Computed values

Ba2TiVS6 (P-3m1), -0.75% uniaxial strain along [11-20] by PET-OMAD-S (machine-learned potential) → energy relative to the unstrained structure 0.249 meV/atom, axial stress under uniaxial loading (tensile positive) -0.523 GPa
triclinic SnGeSi2O8 (P1, no. 1), uniaxially strained by -0.8% along [001] by PET-OMat-S (machine-learned potential) → energy relative to the unstrained structure 0.335 meV/atom, axial stress under uniaxial loading (tensile positive) -0.745 GPa
GaIn3N4 (Pm), -1% biaxial strain in the (001) plane by DFT-PBE → energy relative to the unstrained structure 2.292 meV/atom, mean in-plane stress σ∥ (positive = tensile) -2.355 GPa
trigonal Zn2SSe (P3m1, no. 156), ε_biax = -3.6% in the (0001) plane, all other strains zero by Stillinger-Weber (force field) → energy relative to the unstrained structure 39.61 meV/atom, mean in-plane stress σ∥ (positive = tensile) -9.913 GPa
monoclinic Ge2BiSbTe5 (Cm, no. 8), biaxial ε∥ = +0.8%, (001) plane by DFT-PBEsol → energy relative to the unstrained structure 1.080 meV/atom, mean in-plane stress σ∥ (positive = tensile) 0.764 GPa
monoclinic Al2PAs (Cm, no. 8), biaxial ε∥ = -0.8%, (001) plane by GFN1-xTB (tight binding) → energy relative to the unstrained structure 1.266 meV/atom, mean in-plane stress σ∥ (positive = tensile) -1.194 GPa
hexagonal Ga2SeS (P63mc, no. 186), biaxial ε∥ = -1%, (0001) plane by PET-MAD-S 1.6+D3(BJ) (machine-learned potential) → energy relative to the unstrained structure 1.988 meV/atom, mean in-plane stress σ∥ (positive = tensile) -1.421 GPa
tetragonal Ba2ScGaO4F2 (I4/mmm, no. 139), biaxial ε∥ = -0.5%, (110) plane by MACE-MPA-0 (machine-learned potential) → energy relative to the unstrained structure 0.354 meV/atom, mean in-plane stress σ∥ (positive = tensile) -0.807 GPa
tetragonal K2MgH4 (I4/mmm, no. 139), biaxial ε∥ = +3.6%, (001) plane by SevenNet-0 (machine-learned potential) → energy relative to the unstrained structure 6.842 meV/atom, mean in-plane stress σ∥ (positive = tensile) 1.734 GPa
scheelite-type sodium perrhenate, biaxial ε∥ = +1.2%, (001) plane by DFT-PBEsol → energy relative to the unstrained structure 0.274 meV/atom, mean in-plane stress σ∥ (positive = tensile) 0.483 GPa
monoclinic YSc6InN8 (C2/m, no. 12), uniaxial [001] strain of +2.4%, laterally clamped by SevenNet-0 (machine-learned potential) → energy relative to the unstrained structure 6.180 meV/atom, axial stress under uniaxial loading (tensile positive) 6.575 GPa
tetragonal AgScSe2 (I41/amd, no. 141), uniaxially strained by +1% along [110] by MACE-MPA-0 (machine-learned potential) → energy relative to the unstrained structure 0.345 meV/atom, axial stress under uniaxial loading (tensile positive) 0.490 GPa